formula & space group & system & functional & result & experiment \\
\hline
PdPt₂Sn₄ & #8 & - & SG4 & ΔEf -0.56 eV/atom & - \\
MoTi₅N₆ & #123 & in the ZrTi₅N₆ lattice & LDA & density of states within about 0.4 eV of the Fermi energy 0.516 states/eV per atom & - \\
CsCl-type cesium iodide & - & - & HSE06 & theoretical Eg^dir 4.875 eV & band gap 6.1 eV (300 K, Tl-activated scintillator) \\
GeSi7 & I-42m & +3% biaxial strain in the (001) plane & LDA & theoretical bandgap 0.00 eV & - \\